Task: estimate the r2SCAN result for an In-for-Mg substitution (InMg) in ordered Mg0.5Cd0.5Sc2Al [R-3m, No. 166] (1 of 4 replaced).
Answer: density of states within about 0.4 eV of the Fermi level 0.632 states/eV per atom

Q: What does PBEsol give for a neutral Y antisite on the Pd site (YPd) (site 2 of 3) in Y3Pd4 [R-3, No. 148] (28 atoms per supercell)?
A: The density of states within about 0.4 eV of the Fermi level is 0.573 states/eV per atom.

Task: estimate the r2SCAN+D3(BJ) result for an As-for-Te substitution (AsTe) (site 1 of 4) in WSTe [P3m1, No. 156] (1 of 12 replaced) (remark: doubtful).
Answer: density of states within about 0.4 eV of the Fermi level 0.174 states/eV per atom

Task: estimate the PBE result for the neutral Al vacancy (VAl) in RhCuAl2 [P4/mmm, No. 123] (32 atoms per supercell).
Answer: density of states within about 0.4 eV of the Fermi level 0.340 states/eV per atom

Q: What does PW91 give for a sheet of TiS2?
A: The density of states within about 0.4 eV of the Fermi level is 0.167 states/eV per atom.

Q: What does r2SCAN give for the neutral Ti vacancy (VTi) (6-fold site) in Ti3W3Al2C4 [P-3m1, No. 164] (48 atoms per supercell)?
A: The density of states within about 0.4 eV of the Fermi level is 0.360 states/eV per atom.

Task: estimate the LDA result for the neutral C vacancy (VC) in CSi7 [Amm2, No. 38] (32 atoms per supercell).
Answer: density of states within about 0.4 eV of the Fermi level 0.209 states/eV per atom

Task: estimate the PBE+D3(BJ) result for a Ta-for-W substitution (TaW) in NbWSe2Te2 [P-6m2, No. 187] (1 of 4 replaced) (remark: doubtful).
Answer: density of states within about 0.4 eV of the Fermi level 0.547 states/eV per atom

Task: estimate the PBE+D3(BJ) result for alpha-silver(II) fluoride [Pbca, No. 61].
Answer: density of states within about 0.4 eV of the Fermi level 0.560 states/eV per atom

Task: estimate the r2SCAN result for an Al-for-Si substitution (AlSi) (site 5 of 7) in Co3Pt5GeSi7 [Pm, No. 6] (with 7.14% aluminum).
Answer: density of states within about 0.4 eV of the Fermi level 0.217 states/eV per atom

Task: estimate the PBEsol result for a neutral Cu antisite on the Al site (CuAl) in Al2Cu [P-3m1, No. 164] (27 atoms per supercell).
Answer: density of states within about 0.4 eV of the Fermi level 0.290 states/eV per atom

Q: What does PBE give for a Sb-for-Se substitution (SbSe) in pyrite-type rhodium diselenide (with 12.5% antimony)?
A: The density of states within about 0.4 eV of the Fermi level is 0.575 states/eV per atom.

Task: estimate the r2SCAN result for a Sc-for-Lu substitution (ScLu) in B2 LuIr [Pm-3m, No. 221] (with 25% scandium) (remark: doubtful).
Answer: density of states within about 0.4 eV of the Fermi level 0.368 states/eV per atom

Q: What does WC give for a Sb-for-Hf substitution (SbHf) (next to 6 Se) in HfSeTe [P-6m2, No. 187] (25% Sb doping, -0.5% biaxial strain in the (0001) plane)?
A: The density of states within about 0.4 eV of the Fermi level is 0.571 states/eV per atom.

Q: What does LDA give for a Te-for-Se substitution (TeSe) (site 5 of 7) in ordered NbMoS0.5Se3.5 [P3m1, No. 156] (1 of 21 replaced)?
A: The density of states within about 0.4 eV of the Fermi level is 0.396 states/eV per atom.

Task: estimate the r2SCAN result for the neutral Ni vacancy (VNi) (site 4 of 4) in FePtPd2Ni4 [Pmm2, No. 25] (in-plane biaxial strain of -0.5%, (010)-oriented ({100} in the tetragonal setting), supercell size 32 atoms).
Answer: density of states within about 0.4 eV of the Fermi level 0.841 states/eV per atom, spin polarisation near the Fermi level -56.01 %, net spin moment of the cell 26.94 μB and largest spin moment on one atom 3.252 μB